Computed values

r2SCAN+rVV10 gives the hexagonal Sr(0001)/cubic BAs(110) interface (remark: this method failed a lab check: work of separation) an ideal work of separation (W$_{sep}$) of 1.64 J/m².
r2SCAN+rVV10 with HSE06 band edges predicts that single-layer PtSe$_2$/Td-WTe$_2$ (remark: this method failed a lab check: a barrier's change between two contacts, against spectra) has a Schottky barrier to the conduction band of 0.758 eV and a Schottky barrier to the valence band of 0.984 eV.
r2SCAN+rVV10 with HSE06 band edges gives the hexagonal CdSe(0001)B/rhombohedral SnSb$_2$Te$_4$(0001) interface, coincidence cell 2 a valence band offset ΔE$_v$ (positive if lower in SnSb$_2$Te$_4$) of -0.343 eV and a conduction band offset ΔE$_c$ (positive if lower in SnSb$_2$Te$_4$) of 0.896 eV.
DFT (r2SCAN) gives HfTi2W in F-43m an E$_f$ of 0.10 eV/atom.
DFT (r2SCAN) gives Nb$_2$PS in P$\bar{6}$m2 a bulk modulus K of 189 GPa.
r2SCAN+rVV10 predicts that the orthorhombic BaAg$_2$(011)/tetragonal TiAl$_3$(101) interface has an ideal work of separation (W$_{sep}$) of 1.80 J/m², a smallest cross-interface atomic separation of 2.51 Å and a contact potential of -2.16 eV.
r2SCAN+rVV10 gives P42/mnm IrO2(100) on Immm V3B4(001) an ideal work of separation (W$_{sep}$) of 5.28 J/m², a smallest cross-interface atomic separation of 1.77 Å and a contact potential of 1.94 eV.
HSE06 + SOC predicts that the interface of InP with Hg$_{0.1875}$Zn$_{0.8125}$Se$_{0.6875}$Te$_{0.3125}$, pseudomorphic on InP(110) has a valence band offset ΔE$_v$ (positive if lower in Hg$_{0.1875}$Zn$_{0.8125}$Se$_{0.6875}$Te$_{0.3125}$) of -0.111 eV, a calculated E$_g$(InP) of 1.38 eV and a calculated E$_g$(Hg$_{0.1875}$Zn$_{0.8125}$Se$_{0.6875}$Te$_{0.3125}$) of 1.34 eV.
r2SCAN+rVV10 with HSE06 band edges gives bct In(001)/cubic BeS(100), coincidence cell 2 (remark: this method failed a lab check: a barrier's change between two metals on one substrate) a Schottky barrier to the conduction band of 1.83 eV and a Schottky barrier to the valence band of 2.25 eV.
r2SCAN+rVV10 with HSE06 band edges gives fcc Cu(100)/cubic perovskite KTaO$_3$(100) (remark: this method failed a lab check: a barrier's change between two metals on one substrate) a Schottky barrier to the conduction band of 0.00238 eV and a Schottky barrier to the valence band of 3.43 eV.
r2SCAN+rVV10 predicts that the orthorhombic HfSi(110)/orthorhombic AlGaN$_2$(010) [wurtzite (10-10)] interface, coincidence cell 2 has a smallest cross-interface atomic separation of 1.88 Å and an interface dipole of -0.589 eV.
r2SCAN+rVV10 gives the face-centered cubic Al(100)/orthorhombic CaTiO$_3$(010) interface a smallest cross-interface atomic separation of 1.82 Å and an interface dipole of 2.78 eV.
r2SCAN+rVV10 predicts that the cubic CaS(100)/cubic CsPbCl$_3$(100) interface has an ideal work of separation (W$_{sep}$) of 0.671 J/m², a smallest cross-interface atomic separation of 2.83 Å and an interface dipole of -0.267 eV.
r2SCAN+rVV10 with HSE06 band edges predicts that the cubic BaF$_2$(110)/orthorhombic RuSb$_2$(010) interface, coincidence cell 2 has a valence band offset ΔE$_v$ (positive if lower in RuSb$_2$) of -4.66 eV and a conduction band offset ΔE$_c$ (positive if lower in RuSb$_2$) of 3.65 eV.
r2SCAN+rVV10 with HSE06 band edges predicts that the hexagonal ZnO(11$\bar{2}$0)/γ-Ca$_2$GeO$_4$(010) interface, coincidence cell 2 has a valence band offset ΔE$_v$ (positive if lower in Ca$_2$GeO$_4$) of 1.11 eV and a conduction band offset ΔE$_c$ (positive if lower in Ca$_2$GeO$_4$) of -1.82 eV.
r2SCAN+rVV10 gives P21/c HfO2(10-1) on P4mm BaTiO3(110) an ideal work of separation (W$_{sep}$) of 2.15 J/m², a smallest cross-interface atomic separation of 1.88 Å and an interface dipole of 0.219 eV.
HSE06 with r2SCAN's spin-orbit shift gives an In2Se3-oct/SnSe$_2$ heterobilayer a calculated E$_g$(SnSe$_2$) of 1.45 eV and a calculated E$_g$(In$_2$Se$_3$-oct) of 1.50 eV.
r2SCAN+rVV10 gives the zircon-type ThSiO$_4$(100)/InSe(0001) (P6$_3$/mmc) interface an ideal work of separation (W$_{sep}$) of 0.355 J/m², a smallest cross-interface atomic separation of 3.04 Å and an interface dipole of 0.340 eV.
r2SCAN+rVV10 with HSE06 band edges gives P42/mnm MnF2(110) on P42/mnm CoF2(110) a valence band offset ΔE$_v$ (positive if lower in CoF$_2$) of -0.153 eV and a conduction band offset ΔE$_c$ (positive if lower in CoF$_2$) of -0.303 eV.
r2SCAN+rVV10 with HSE06 band edges predicts that the SiO$_2$(001) (P4$_1$2$_1$2)/rhombohedral MgCN$_2$(01$\bar{1}$2) interface has a valence band offset ΔE$_v$ (positive if lower in MgCN$_2$) of -1.69 eV and a conduction band offset ΔE$_c$ (positive if lower in MgCN$_2$) of 0.843 eV.
hybrid DFT (HSE06) predicts that Tl$_2$Ga$_4$O$_9$ in P6$_3$/mcm has a calculated lowest direct bandgap of 2.47 eV and a bandgap calculated with spin–orbit coupling (SOC) of 2.14 eV.
r2SCAN+rVV10 predicts that the tetragonal LaOF(101)/cubic ThO$_2$(111) interface has an ideal work of separation (W$_{sep}$) of 1.82 J/m², a smallest cross-interface atomic separation of 2.38 Å and an interface dipole of -0.146 eV.
r2SCAN+rVV10 predicts that the hexagonal ZnO(11$\bar{2}$0)/tetragonal AlGaAs$_2$(112) [zincblende (110)] interface has an ideal work of separation (W$_{sep}$) of 1.16 J/m², a smallest cross-interface atomic separation of 1.81 Å and an interface dipole of 0.288 eV.
r2SCAN+rVV10 predicts that F-43m CuBr(110) on I-42d CuAlSe2(110) has an ideal work of separation (W$_{sep}$) of 0.717 J/m², a smallest cross-interface atomic separation of 2.30 Å and an interface dipole of -0.145 eV.